r2SCAN gives Ni3Fe2La [P6/mmm, No. 191] an unscreened plasma frequency of 3.66 eV, a √⟨v_F²⟩ of 4.40 ×10⁵ m/s, an interconnect figure of merit ρλ of 18.7 ×10⁻¹⁶ Ω m², a lowest Drude plasma frequency of 3.19 eV, a maximum plasma frequency of 4.46 eV and a product of resistivity and electron mean free path along the most favourable axis of 13.5 ×10⁻¹⁶ Ω m².
r2SCAN gives ScY3CSb2 [Immm, No. 71] an unscreened plasma frequency of 2.65 eV, a √⟨v_F²⟩ of 3.40 ×10⁵ m/s, an interconnect figure of merit ρλ of 26.1 ×10⁻¹⁶ Ω m², a lowest Drude plasma frequency of 2.44 eV, a maximum plasma frequency of 2.77 eV and a product of resistivity and electron mean free path along the most favourable axis of 24.9 ×10⁻¹⁶ Ω m².
r2SCAN predicts that Ca3Pd8In [R3m] has an unscreened plasma frequency of 3.15 eV, a √⟨v_F²⟩ of 4.08 ×10⁵ m/s, an interconnect figure of merit ρλ of 21.1 ×10⁻¹⁶ Ω m², a lowest Drude plasma frequency of 2.82 eV, a maximum plasma frequency of 3.31 eV and a product of resistivity and electron mean free path along the most favourable axis of 19.2 ×10⁻¹⁶ Ω m².
r2SCAN predicts that In8PdNa2 [P4/mmm, No. 123] has an unscreened plasma frequency of 6.20 eV, a √⟨v_F²⟩ of 10.1 ×10⁵ m/s, an interconnect figure of merit ρλ of 13.5 ×10⁻¹⁶ Ω m², a lowest Drude plasma frequency of 5.25 eV, a maximum plasma frequency of 6.63 eV and a product of resistivity and electron mean free path along the most favourable axis of 12.1 ×10⁻¹⁶ Ω m².
r2SCAN predicts that Sc4GeC2 [Cmcm] has an unscreened plasma frequency of 2.64 eV, a √⟨v_F²⟩ of 4.27 ×10⁵ m/s, an interconnect figure of merit ρλ of 37.1 ×10⁻¹⁶ Ω m², a lowest Drude plasma frequency of 1.46 eV, a maximum plasma frequency of 3.93 eV and a product of resistivity and electron mean free path along the most favourable axis of 19.7 ×10⁻¹⁶ Ω m².
r2SCAN predicts that Cu3RuSc4 [P4/mmm, No. 123] has an unscreened plasma frequency of 4.82 eV, a √⟨v_F²⟩ of 4.87 ×10⁵ m/s, an interconnect figure of merit ρλ of 10.8 ×10⁻¹⁶ Ω m², a lowest Drude plasma frequency of 4.81 eV, a maximum plasma frequency of 4.83 eV and a product of resistivity and electron mean free path along the most favourable axis of 10.8 ×10⁻¹⁶ Ω m².
r2SCAN gives La2Mg4RuIr [Amm2] an unscreened plasma frequency of 2.84 eV, a √⟨v_F²⟩ of 3.10 ×10⁵ m/s, an interconnect figure of merit ρλ of 20.9 ×10⁻¹⁶ Ω m², a lowest Drude plasma frequency of 2.22 eV, a maximum plasma frequency of 3.47 eV and a product of resistivity and electron mean free path along the most favourable axis of 13.8 ×10⁻¹⁶ Ω m².
r2SCAN predicts that AgRh2Zr3 [P4/mmm, No. 123] has an unscreened plasma frequency of 4.89 eV, a √⟨v_F²⟩ of 4.39 ×10⁵ m/s, an interconnect figure of merit ρλ of 9.60 ×10⁻¹⁶ Ω m², a lowest Drude plasma frequency of 2.92 eV, a maximum plasma frequency of 5.62 eV and a product of resistivity and electron mean free path along the most favourable axis of 7.33 ×10⁻¹⁶ Ω m².